When Ge2Ir5KSc (P4/mmm) is calculated with r²SCAN, the mean surface energy of the equilibrium shape is 0.81 J/m², the share of the equilibrium shape on its main form of face is 64 %, the flatness of the equilibrium shape is 3.71, the elongation of the equilibrium shape is 1, the sphericity of the equilibrium shape is 0.71 and the formation energy of a 5 nm particle is -0.271 eV per atom.